Simulation summary

According to DFT-PBEsol, hexagonal Na3Sb (P63/mmc) has a hole effective mass (harmonic mean over directions) of 0.187 m_e.
According to DFT-PBEsol, Al₂BiLaO₆ (P4₂/mcm) has a hole effective mass (harmonic mean over directions) of 1.028 m_e, a highest Gamma-point phonon wavenumber of the calculated cell of 740.5 cm^-1 and an energy relative to the I4̄2m ordering of 2.443 meV/atom.
At the optB88-vdW level, CsO₈P₂Sb (P3̄) shows a hole effective mass (harmonic mean over directions) of 2.503 m_e.
At the DFT-PBEsol level, omeiite (As₂Os) (Pnnm) (biaxially strained by +1.5% in the (010) plane) shows a hole effective mass (harmonic mean over directions) of 1.197 m_e, a total energy per atom referenced to zero strain of 9.257 meV/atom and an avg. in-plane stress (+ = tension) of 5.734 GPa.
According to DFT-PBEsol, BrClCsIPb (Pmmm) (shear strain of +1.5% between the [010] and [100] directions) has a hole effective mass (harmonic mean over directions) of 0.140 m_e, a total energy per atom referenced to zero strain of 0.180 meV/atom and a shear stress of 0.092 GPa.
At the DFT (LDA) level, Br₂CsFPb (P4/mmm) shows a hole effective mass (harmonic mean over directions) of 0.158 m_e.
At the DFT-PBEsol level, S₂Se₃Te₃Zn₈ (Pm) shows a hole effective mass (harmonic mean over directions) of 0.199 m_e.
At the DFT (LDA) level, O₂Si (P6₂22) (biaxially strained by +2.4% in the (0001) plane) (remark: doubtful) shows a hole effective mass (harmonic mean over directions) of 2.442 m_e.
At the DFT-PBE level, CaMoO₆Sr₂ (Fm3̄m) (at 4 GPa) (remark: doubtful) shows a hole effective mass (harmonic mean over directions) of 1.509 m_e.
According to TPSS, CdO₆Si₂Sn (C2/c) (biaxially strained by +2.4% in the (001) plane) has a hole effective mass (harmonic mean over directions) of 1.499 m_e.
At the DFT (LDA) level, chalcopyrite MgSiAs2 (I-42d) shows a hole effective mass (harmonic mean over directions) of 0.199 m_e.
At the DFT-PBEsol level, ordered SnS₁.₅Se₀.₅ (Imm2) (uniaxial strain ε = -1.2% along [100]) (remark: doubtful) shows a hole effective mass (harmonic mean over directions) of 0.466 m_e.
At the DFT-PBEsol level, Al₂In₂N₅Sc (R3m) shows a hole effective mass (harmonic mean over directions) of 0.581 m_e.
According to GLLB-SC, GeO₇SiY₂ (Cm) (uniaxial strain ε = -3% along [010]) (remark: doubtful) has a hole effective mass (harmonic mean over directions) of 3.236 m_e.
At the DFT-PBE level, HfO₆Pb₂Sn (Pmm2) shows a hole effective mass (harmonic mean over directions) of 0.606 m_e.
According to DFT-PBEsol, Pb₆SSe₂Te₃ (C2/m) (remark: doubtful) has a hole effective mass (harmonic mean over directions) of 0.104 m_e.
According to WC, Cd3ZnSe4 (P3m1) has a hole effective mass (harmonic mean over directions) of 0.193 m_e.
At the DFT-PBEsol level, GaAlPAs (P3m1) (-0.5% biaxial strain in the (0001) plane) shows a hole effective mass (harmonic mean over directions) of 0.209 m_e, a total energy per atom referenced to zero strain of 0.668 meV/atom and an avg. in-plane stress (+ = tension) of -0.914 GPa.
At the WC level, LiNaO₄Sc₂ (C2/m) (remark: doubtful) shows a hole effective mass (harmonic mean over directions) of 1.019 m_e.
At the BLYP+D3(BJ) level, theta-Al₂O₃ shows a hole effective mass (harmonic mean over directions) of 3.663 m_e.
According to DFT (LDA), Ge₂O₆TiZr (P4/mmm) has a hole effective mass (harmonic mean over directions) of 1.543 m_e.
According to revTPSS, LiNbCl6 (R-3) has a hole effective mass (harmonic mean over directions) of 1.396 m_e.
At the DFT-PBEsol level, O₄SiZr (F4̄3m) (with the lattice vectors of GeSiO₄) (remark: doubtful) shows a hole effective mass (harmonic mean over directions) of 2.977 m_e.
At the revPBE+D3(BJ) level, Cu₂GaInO₄ (P2/m) (uniaxial strain ε = -2% along [100]) (remark: doubtful: the gap is so narrow that the bands may be inverted) shows a hole effective mass (harmonic mean over directions) of 1.065 m_e.
At the DFT-r2SCAN level, Ba₂HfO₆Zr (P4/mmm) (remark: doubtful) shows a hole effective mass (harmonic mean over directions) of 1.279 m_e.
At the DFT-PBE level, BrClCsISn (P4/mmm) (uniaxial strain ε = +1.2% along [100]) shows a hole effective mass (harmonic mean over directions) of 0.062 m_e and an axial stress under uniaxial loading (tensile positive) of 0.434 GPa.
According to DFT-PBEsol, Pb₃S₅SeZn₃ (P3m1) (with the lattice vectors of Hg₃Zn₃S₅Se) has a hole effective mass (harmonic mean over directions) of 0.836 m_e.
According to DFT (LDA), h-BN (biaxially strained by -2% in the (0001) plane) (remark: doubtful) has a hole effective mass (harmonic mean over directions) of 1.077 m_e.
At the GLLB-SC level, N₄NbO₄Ta₃ (Cm) (biaxially strained by -3% in the (100) plane) (remark: doubtful) shows a hole effective mass (harmonic mean over directions) of 1.368 m_e.
At the WC level, LuO₈Ta₂Y (C2) shows a hole effective mass (harmonic mean over directions) of 1.803 m_e.
At the DFT-PBEsol level, ordered Sn₀.₅Si₀.₅O₂ (P2₁) (uniaxial strain ε = +1.5% along [001]) (remark: doubtful) shows a hole effective mass (harmonic mean over directions) of 5.115 m_e.
At the PBE+D3(BJ) level, B₂CdI₈ (P3̄m1) (with the lattice vectors of ZnB₂I₈) shows a hole effective mass (harmonic mean over directions) of 1.206 m_e.